DFT results

HSE06 predicts that tetragonal Ti2TaNbC4 (P4mm) has a calculated band gap of 0.0 eV.
HSE06 predicts that rhombohedral KScSeTe (R3m) has a calculated band gap of 1.7 eV.
GW (G0W0@r2SCAN) predicts that orthorhombic Rb4IBr3F4 (Amm2) has a calculated band gap of 5.2 eV.
GW (G0W0@PBE) gives A15 trichromium silicide a calculated band gap of 0.0 eV. Experimentally, it has a band gap of 0 eV (A15, metallic, no gap).
PBEsol predicts that trigonal In2GaAsSb2 (P3m1) ((0001) in-plane biaxial strain of +1.5%, no out-of-plane cell relaxation) has a calculated band gap of 0.0 eV.
rev-vdW-DF2 gives cubic ZrRuIrAl (F-43m) (remark: doubtful: the gap is so narrow that the bands may be crossed or inverted) a calculated band gap of 0.1 eV.
PBEsol gives cubic KAg3ZrSe4 (P-43m) a calculated band gap of 1.1 eV.
HISS gives BaSrZnAg (F-43m) a calculated band gap of 0.0 eV.
HSE06 gives rhombohedral BaCaS2 (R-3m) a calculated band gap of 3.1 eV.
DD-RSH-CAM gives orthorhombic magnesium zirconate (Imma) a calculated band gap of 6.0 eV.
HSE06 gives orthorhombic LuSeF (Cmcm) a calculated band gap of 3.4 eV.
HSE06 gives cubic copper(I) nitride ((110) in-plane biaxial strain of +2.4%, no out-of-plane cell relaxation) a calculated band gap of 1.1 eV. In experiments on unstrained Cu3N (anti-ReO3, Pm-3m), the optical gap is 1.92 eV (UV-vis absorption).
PBEsol gives tetragonal SrPd2GaP (I4mm) a calculated band gap of 0.0 eV.
HSE06 predicts that orthorhombic indium monoselenide (Pnnm) has a calculated band gap of 1.6 eV. As measured, InSe (phase not stated) has a band gap of 1.2 eV.
evGW@r2SCAN gives tetragonal Cs2MgSnTe4 (I-42m) a calculated band gap of 2.8 eV.
HISS predicts that orthorhombic RuPtO4 (Cmmm) ((001) in-plane biaxial strain of +2.4%, no out-of-plane cell relaxation) (remark: doubtful: the run may have ended in a false, metastable or unconverged electronic or spin state) has a calculated band gap of 0.6 eV.